Computed values

Zn₂Au₂La₃Ge₄ (space group Immm, No. 71); DFT (r2SCAN); field gradient Vzz (Au) 26.4 ×10²¹ V/m²; field gradient's asymmetry (Au) 0.28; quadrupole coupling size (Au) 349 MHz; highest NQR line (Au) 177 MHz
La2Pd3Au (space group Fmmm); DFT (r2SCAN); field gradient Vzz (Au) 30.1 ×10²¹ V/m²; field gradient's asymmetry (Au) 0.40; quadrupole coupling size (Au) 398 MHz; highest NQR line (Au) 204 MHz
AgSO4 (space group P-1), at 300 K; DFT (r2SCAN); four phonon percent of heat carrying phonons scattering 14; tunnelling percent of conductivity 7
TaSmNaKO₅ (space group P4/nmm, No. 129), antisite K on the Na sublattice, Δμ at the growth limit of lowest defect ΔHf; r2SCAN with HSE06 band edges (remark: further charges may be stable); formation energy with Fermi level at valence band top (charge 0) 0.62 eV
ordered W₀.₇₅Mo₀.₂₅Se₂ (space group P6̄m2, No. 187), holes; r2SCAN with spin–orbit coupling (remark: The undoped crystal's own electrons and holes change the coefficient by 10 μV/K or more up to 10¹⁸ per cm³ at 900 K, and the second set's often at heavier doping and lower temperature too. Those values hang on the gap, and on giving electrons and holes the same relaxation time. r2SCAN usually makes a gap too narrow. HSE06 gives these bands a gap of 1.31 eV); highest power factor over relaxation time (300 K) 8.1 ×10¹⁰ W/(m K² s); highest power factor over relaxation time (600 K) 19 ×10¹⁰ W/(m K² s); highest power factor over relaxation time (900 K) 31 ×10¹⁰ W/(m K² s)
Fe₂NaBr₈ (space group P1̄, No. 2); r2SCAN+U+rVV10; electron density of states mass 16 m_e; effective density of conduction states at 300 K 1.5e+21 per cm³; distance to the next conduction band of its spin 1.23 eV; hole mass 4.3 m_e; hole density of states mass 6.0 m_e; effective density of valence states at 300 K 3.7e+20 per cm³
BaTaNiS3 (space group P21/m); DFT (r2SCAN); band centre from the valence band top (filled shells, S 3p) -4.78 eV
Au₂PtF₈ (space group P1̄, No. 2), 197Au Mössbauer spectroscopy; r2SCAN+rVV10; quadrupole splitting (Au) -3.89 mm/s; field gradient Vzz (Au) -36.5 ×10²¹ V/m²; field gradient's asymmetry (Au) 0.15
ZnPt₂Cr (space group I4/mmm, No. 139); DFT (r2SCAN); field gradient Vzz (Pt) 8.03 ×10²¹ V/m²; field gradient's asymmetry (Pt) 0.00
AlCu₂Zr₃ (space group P4/mmm, No. 123); DFT (r2SCAN); shear modulus 41.0 GPa; Young's modulus 110 GPa; universal anisotropy index 0.90
PtO (space group P4₂/mmc, No. 131); HSE06 with spin–orbit coupling; undoped Seebeck coefficient with scattering by density of states (600 K) 755 μV/K; undoped Seebeck coefficient with scattering by density of states (900 K) 475 μV/K
ZnAl2Se3S (space group P1); DFT (r2SCAN); rms displacement along one axis at 0 K (Zn) 0.049 Å; rms displacement along one axis at 0 K (Al) 0.052 Å; rms displacement along one axis at 0 K (Se) 0.043 Å; rms displacement along one axis at 0 K (S) 0.052 Å